Simulation summary

Task: estimate the DFT-PBEsol result for BaCaCr2O6 (P4/mmm, #123) (-2% (001) biaxial strain) (remark: not the ground state).
Answer: density of electronic states g(E) within roughly 0.2 eV on either side of the Fermi level 0.688 states/eV per atom, DOS spin polarization near E_F 79.38 % and mean in-plane normal stress in the tension-positive convention -4.377 GPa

Task: estimate the TPSS result for silver sesquioxide (Pn-3m, #224).
Answer: density of electronic states g(E) within roughly 0.2 eV on either side of the Fermi level 0.762 states/eV per atom

Task: estimate the DFT (LDA) result for HfZr4CN4 (R-3m, #166).
Answer: density of electronic states g(E) within roughly 0.2 eV on either side of the Fermi level 0.301 states/eV per atom

Q: What does DFT-PBEsol give for Nb5CN4 (R-3m) (at 5 GPa)?
A: The density of electronic states g(E) within roughly 0.2 eV on either side of the Fermi level is 0.424 states/eV per atom.

Q: What does vdW-DF-C09 give for Pb2TiNbO6 (P4/mmm, #123)?
A: The density of electronic states g(E) within roughly 0.2 eV on either side of the Fermi level is 0.242 states/eV per atom and the largest local magnetic moment (spin contribution) is 0.001 μ_B.

Q: What does DFT (LDA) give for WPtS2Se2 (P2/m, #10)?
A: The density of electronic states g(E) within roughly 0.2 eV on either side of the Fermi level is 0.551 states/eV per atom.

Q: What does r²SCAN+rVV10 give for RuPdZnPb (P4mm) (-0.8% biaxial strain in the (001) plane)?
A: The density of electronic states g(E) within roughly 0.2 eV on either side of the Fermi level is 0.394 states/eV per atom, the average band velocity magnitude at E_F is 5.179 10⁵ m/s, the E(ε) − E(0) is 1.369 meV per atom and the mean in-plane normal stress in the tension-positive convention is -1.797 GPa.

Q: What does DFT (LDA) give for LaTiO2S (P4/mmm, #123)?
A: The density of electronic states g(E) within roughly 0.2 eV on either side of the Fermi level is 0.364 states/eV per atom.

Q: What does AM05 give for SrPdO2 (P4/mmm) (+2% biaxial strain in the (100) plane, other dimensions held)?
A: The density of electronic states g(E) within roughly 0.2 eV on either side of the Fermi level is 0.570 states/eV per atom and the average band velocity magnitude at E_F is 2.484 10⁵ m/s.

Q: What does DFT-PBE give for CoFe3B4 (Pm, #6) (-3.6% (010) biaxial strain, out-of-plane dimension fixed)?
A: The density of electronic states g(E) within roughly 0.2 eV on either side of the Fermi level is 0.702 states/eV per atom, the DOS spin polarization near E_F is -73.95 %, the largest local magnetic moment (spin contribution) is 1.107 μ_B, the E(ε) − E(0) is 44.99 meV per atom and the mean in-plane normal stress in the tension-positive convention is -27.32 GPa.

Task: estimate the DFT-PBEsol result for VTaSi2 (Cmmm, #65) (fixed HfTaSi2 cell) (remark: doubtful).
Answer: density of electronic states g(E) within roughly 0.2 eV on either side of the Fermi level 0.734 states/eV per atom

Task: estimate the DFT-PBE result for CaMnFeP2 (I-4m2, #119) (-2% (001) biaxial strain).
Answer: density of electronic states g(E) within roughly 0.2 eV on either side of the Fermi level 0.894 states/eV per atom, E(ε) − E(0) 9.451 meV per atom and mean in-plane normal stress in the tension-positive convention -4.950 GPa